Calculated properties

Crystal	Space group	Functional	Theoretical bandgap energy [eV]
Y<sub>3</sub>AlC<sub>3</sub>	P6<sub>3</sub>/m, no. 176	HSE06	0.79
Mg<sub>3</sub>AsP	P3m1, no. 156	HSE06	1.70